Task: estimate the result of a mean-field microkinetic model on r²SCAN+rVV10//rev-vdW-DF2 (worse than guessing on published processes) for thermal ALD of CoSi2 with an Co[iPrNC(CH3)NiPr]2 half-cycle followed by a SiH2Cl2 half-cycle on Co/Si-terminated CoSi2(110) (doses: 10 Pa for 2 s then 100 Pa for 10 s, with 5 s purges, iPr-amd: N,N'-diisopropylacetamidinate) (remark: this model missed its lab check; the precursor already loosens a ligand as it lands; the model has no sink for the precursor's carbon, so any that stays limits growth; some by-products' volatility is assumed; the precursor may be bound too weakly, as this method favours another spin; no growth of CoSi2, with solid C favoured; that may be false, as this functional puts deposition too far uphill).
Answer: net number of Co atoms deposited per unit area per cycle at 100 °C 0.00 atoms/nm², net number of Si atoms deposited per unit area per cycle at 100 °C 0.00 atoms/nm², net number of Co atoms deposited per unit area per cycle at 200 °C 0.00 atoms/nm², net number of Si atoms deposited per unit area per cycle at 200 °C 0.00 atoms/nm², net number of Co atoms deposited per unit area per cycle at 300 °C 0.00 atoms/nm² and net number of Si atoms deposited per unit area per cycle at 300 °C 0.00 atoms/nm²